First-principles data

At the rev-vdW-DF2 level, CH2CHCH2* dissociation to CH2CHCH* + H* on the CoSi2(110) surface exposing both Co and Si (remark: not checked against measurements) shows an energy change of the surface reaction, each species adsorbed on its own of -0.18 eV.
At the rev-vdW-DF2 level, the surface reaction H2O* → OH* + H* on the (111) face of iridium at an initial methylcyclopentadienyl (MeCp) coverage of 1.9 nm⁻² (1.61 nm² cell) (remark: not checked against measurements) shows an energy change of the surface reaction, each species adsorbed on its own of 0.10 eV.
At the r2SCAN on r2SCAN+rVV10 geometries level, the reaction Al-O + H2O → Al-OH + H-O of one molecule with one Al-O bond in vitreous LaAlO3 (lowest found in a search over such bonds) (remark: the same calculation in r2SCAN+rVV10 missed its lab check on reaction energies; a learned potential made the glass; the search is unsure in glasses with a metal; the attacked bond doesn't fully break; the energy may include a settling of the glass) shows an energy of reaction from the separated gas molecule and glass, negative when energetically favored of -1.41 eV.
According to r2SCAN+rVV10//rev-vdW-DF2, the reaction IrCl(CO)* → IrCl* + CO* on Si-terminated IrSi(011) (axes b < a < c) precovered with 2.5 Cl per nm² (1.57 nm² cell) (remark: this method puts whole depositions too far uphill; an adsorbed state may be short-lived) has an energy change of the surface reaction, each species adsorbed on its own of 0.57 eV.
According to rev-vdW-DF2, the reaction Rh(hfac)(CO)2* → Rh(CO)2* + hfac* on Rh(100) (hfac: hexafluoroacetylacetonate) (remark: this method puts whole depositions too far uphill) has an energy change of the surface reaction, each species adsorbed on its own of 0.10 eV.
According to RPBE//rev-vdW-DF2, ZrCl4* + AlH3* → AlH3Cl* + ZrCl3* over Al-terminated ZrAl3(110) in the D0_23 structure (remark: this method puts whole depositions too far uphill) has an energy change of the surface reaction, each species adsorbed on its own of 0.72 eV.
At the RPBE//rev-vdW-DF2 level, the reaction CCCCC* → CCC* + C2* on Al/Cu-terminated η2-CuAl(001) (axes b < c < a) (remark: not checked against measurements) shows an energy change of the surface reaction, each species adsorbed on its own of 1.38 eV.
According to r2SCAN+rVV10//rev-vdW-DF2, the reaction Al(Me-amd)Cl* → Al(Me-amd)* + Cl* on Al/Cu-terminated θ-CuAl2(101) (Me-amd: N,N'-dimethylacetamidinate) (remark: this method puts whole depositions too far uphill) has an energy change of the surface reaction, each species adsorbed on its own of -0.02 eV.
At the r2SCAN+rVV10 level, the etch step *Re + *O → ReO(g) (the Re is an adatom, and takes O from the terrace) on Re(0001) + 1.0 O nm⁻² (terrace) (1.05 nm² cell) (remark: not checked against measurements) shows an energy change of the surface reaction up to the adsorbed products, without desorption of 1.20 eV and a reaction energy to the most stable adsorbed product state found of 0.97 eV.
According to rev-vdW-DF2, NiCl2(ad) → NiCl(ad) + Cl(ad) on Al/Ni-terminated NiAl(110) precovered with C2H5 at 5.3 × 10¹⁴ cm⁻² (0.94 nm² cell) (remark: this method puts whole depositions too far uphill; the layer rearranges into a lower form than its reference; an adsorbed state may be short-lived; the layer has a lower arrangement that the search missed) has an energy change of the surface reaction, each species adsorbed on its own of -0.67 eV.
According to optB88-vdW//rev-vdW-DF2, the reaction Ru(tmm)(CO)* → Ru(tmm)* + CO* on Al/Ru-terminated RuAl(110) (tmm: trimethylenemethane) (remark: this method puts whole depositions too far uphill) has an energy change of the surface reaction, each species adsorbed on its own of -0.20 eV.
At the r2SCAN+rVV10 level, the reaction O-H* + O-Ge(OH)3* → (O)2Ge(OH)2* + H2O (condensation; following O-H* + GeCl4 → O-GeCl3* + HCl and then O-GeCl3* + H2O → O-GeCl2(OH)* + HCl and then O-GeCl2(OH)* + H2O → O-GeCl(OH)2* + HCl and then O-GeCl(OH)2* + H2O → O-Ge(OH)3* + HCl; the grafted Ge is bonded to one O of the surface) on OH-terminated amorphous SiO2 (4.1 OH nm⁻²) (1.45 nm² cell) (remark: not checked against measurements; one patch of a glass that a learned potential made) shows a ΔE_rxn (to separated products) of 0.34 eV.
At the rev-vdW-DF2 level, the bond scission of adsorbed Ni(PF3)2 that gives Ni(PF3)* and PF3* on the Al-terminated (10-11) surface of Ni2Al3 (remark: this method puts whole depositions too far uphill; an adsorbate has partly split) shows an energy change of the surface reaction, each species adsorbed on its own of -0.39 eV.
According to rev-vdW-DF2//r2SCAN+rVV10, the ligand transfer F* + Hhfac → hfac* + HF, which hands hfac to the added Ga atom (originally bonded to 6 F) on (01-12) surface of GaF3 with one extra GaF3 unit (2.01 nm² cell) (remark: not checked against measurements; a surface atom is also pulled from its site) has an E_rxn, isolated reactants to isolated products of -0.35 eV, an energy of the adsorbed products relative to the separated reactants, before desorption of -0.75 eV and a desorption energy of the volatile product of 0.40 eV.
According to HSE06-D3(BJ)//r2SCAN+rVV10, the etch step (*Si)2(*SiH)CH + H2O2(g) → (*Si)(*SiH)CH(OH) + *Si(OH) (H2O2 breaking the C-Si back bond; C in place of the reacting Si atom) on Si(100)-(2×1), with one H on each dimer atom (1.18 nm² cell) (remark: not checked against measurements) has a reaction energy from separated reactants to product of -2.67 eV.
At the RPBE//r2SCAN+rVV10 level, the ligand transfer F* + SiCl(CH3)3 → Cl* + SiF(CH3)3, which hands Cl to a top Hf atom (originally bonded to 5 F and 3 O) on fluorinated (-111)-oriented slab of monoclinic HfO2 with 18.3 × 10¹⁴ fluorine atoms per cm² (1.31 nm² cell) (remark: not checked against measurements; a surface atom is also pulled from its site; the starting site has a lower form; the surface is metastable, as it has a lower form) shows an energy of the adsorbed products relative to the separated reactants, before desorption of 0.52 eV.
According to optB88-vdW//rev-vdW-DF2, the reaction cyclo[CH(CH3)CH2N(CH3)2SiO]* → SiOCH(CH2N(CH3)2)(CH3)* on Ni(111) (remark: not checked against measurements) has an energy change of the surface reaction, each species adsorbed on its own of 0.19 eV.
At the r2SCAN on r2SCAN+rVV10 geometries level, the reaction Ta-O + CH3OH → Ta-OCH3 + H-O of one molecule with one Ta-O bond in amorphous Ta2O5 (at one 1.84 Å bond picked as typical, with the attacked Ta bonded to 6 O, and the leaving O to 2 Ta at an angle of 145° to the bond) (remark: the same calculation in r2SCAN+rVV10 missed its lab check on reaction energies; a learned potential made the glass; other bonds change too; the search is unsure in glasses with a metal; the attacked bond doesn't fully break; includes a lasting rearrangement of the glass) shows an energy of reaction from the separated gas molecule and glass, negative when energetically favored of 1.40 eV.
According to RPBE//rev-vdW-DF2, the surface reaction Si3H8* → SiH3SiH2SiH2* + H* on the (110) face of CsCl-type RuSi with mixed Ru–Si termination and 3.1 preadsorbed PF3 per nm² (0.97 nm² cell) (remark: not checked against measurements; an adsorbate has partly split; it may split as it lands) has an energy change of the surface reaction, each species adsorbed on its own of 0.09 eV.
At the rev-vdW-DF2//r2SCAN+rVV10 level, the reaction NH2* + H2S → SH* + NH3 (surface group's replacement) on amorphous Si2N2O with 1.7 NH2, 3.4 OH and 3.4 NH per nm² (1.18 nm² cell) (remark: not checked against measurements; its edge-sharing tetrahedra may be unusually reactive; one patch of a glass that a learned potential made; the by-product is still bonded) shows an energy of reaction with all products still adsorbed, relative to the isolated reactants of -0.13 eV and an E_des of the gas-phase product of 0.11 eV.
At the RPBE//rev-vdW-DF2 level, the reaction Si2H6* + F* → SiH3SiH2* + HF* on Mo(321) precovered with 10.8 F per nm² (1.11 nm² cell) (remark: not checked against measurements; an adsorbate has partly split; an adsorbed state may be short-lived; it may split as it lands) shows an energy change of the surface reaction, each species adsorbed on its own of -0.06 eV.
According to RPBE//rev-vdW-DF2, the decomposition of adsorbed SiHBr3 to adsorbed SiBr3 and adsorbed H on silicon-terminated HfSi(210) (indexed with b < c < a) (remark: not checked against measurements) has an energy change of the surface reaction, each species adsorbed on its own of -0.40 eV.
According to rev-vdW-DF2, the reaction Ti(CH3NCH2)(N(CH3)2)2(Cp)* → Ti(N(CH3)2)2(Cp)* + CH3NCH2* on Si/Ti-terminated C54-TiSi2(131) (axes a < b < c) (remark: this method puts whole depositions too far uphill; a bond is so stretched that an adsorbate may be little more than its pieces) has an energy change of the surface reaction, each species adsorbed on its own of -1.74 eV.
At the optB88-vdW//rev-vdW-DF2 level, Hf(NH2)F3* → Hf(HF)(NH)F2* on Hf/N-terminated HfN(100) (remark: this method puts whole depositions too far uphill) shows an energy change of the surface reaction, each species adsorbed on its own of 2.72 eV.
At the HSE06-D3(BJ)//r2SCAN+rVV10 level, the ligand transfer O* + CCl4 → O-CCl3* + Cl*, which hands Cl to a top Ca atom (originally bonded to 5 O) on bare CaO(100) (1.37 nm² cell) (remark: not checked against measurements) shows a reaction energy from the separated reactants to the product of -3.15 eV.
According to r2SCAN on r2SCAN+rVV10 geometries, the reaction La-O + HCl → La-Cl + H-O of one molecule with one La-O bond in vitreous La2Si2O7 (at one 2.46 Å bond picked as typical, with the attacked La bonded to 6 O, and the leaving O to 1 Si and 2 La at angles of 120° and 132° to the bond) (remark: the same calculation in r2SCAN+rVV10 missed its lab check on reaction energies; a learned potential made the glass; other bonds change too; the search is unsure in glasses with a metal; the molecule falls apart with no barrier) has an energy of reaction from the separated gas molecule and glass, negative when energetically favored of 0.24 eV.
According to rev-vdW-DF2 on r2SCAN+rVV10 geometries, the reaction Si-C + CH3OH → Si-OCH3 + H-C of one molecule with one Si-C bond in SiOCN (amorphous, 11 at% H, model formula Si40O40N18C10H14) (at one 1.91 Å bond picked for a low transition state, with the attacked Si bonded to 1 O and 3 C, and the leaving C to 4 Si at angles of 106°, 107° and 122° to the bond) (remark: the same calculation in r2SCAN+rVV10 missed its lab check on reaction energies; the glass is a bond-switching model) has an energy of reaction from the separated gas molecule and glass, negative when energetically favored of 0.34 eV.
According to RPBE//rev-vdW-DF2, Ta(CH3O)2(NH2)* → Ta(CH3OH)(CH3O)(NH)* on the N-terminated ε-TaN(10-11) surface (remark: this method puts whole depositions too far uphill) has an energy change of the surface reaction, each species adsorbed on its own of 1.01 eV.
At the r2SCAN+rVV10 level, the reaction Ge-Se + NH3 → Ge-NH2 + H-Se of one molecule with one Ge-Se bond in vitreous GeSe2 (at one 2.37 Å bond picked for a low transition state, with the attacked Ge bonded to 4 Se, and the leaving Se to 2 Ge at an angle of 101° to the bond) (remark: this method missed its lab check on reaction energies; a learned potential made the glass) shows an energy of reaction from the separated gas molecule and glass, negative when energetically favored of 0.22 eV.
According to RPBE//rev-vdW-DF2, SiH3Cl(ads) → SiH2Cl(ads) + H(ads) on WSi2(112) (tetragonal, Si termination, Cl precoverage 8.0 nm⁻²) (1.24 nm² cell) (remark: not checked against measurements; the surface itself rearranges; the layer rearranges into a lower form than its reference; the layer rearranges into a higher form than its reference, and a lower one may exist; the layer has a lower arrangement that the search missed; may include a further rebuilding of the surface) has an energy change of the surface reaction, each species adsorbed on its own of 0.50 eV.
At the optB88-vdW//rev-vdW-DF2 level, the reaction NiCl2* → NiCl* + Cl* on Si-terminated NiSi2(111) precovered with 15.6 Ni per nm² (1.15 nm² cell) (remark: this method puts whole depositions too far uphill) shows an energy change of the surface reaction, each species adsorbed on its own of 0.31 eV.
According to HSE06-D3(BJ)//r2SCAN+rVV10, the etch step *OH + *OH → *O + H2O(g) (H2O forming from OH and a neighbouring OH; once the site has reacted with 2 HBr) on bare α-Al2O3(1-102) slab (1.22 nm² cell) (remark: not checked against measurements; other bonds change too; the initial surface may have a lower form) has a reaction energy (to the separated products, at the best site found) of 2.73 eV.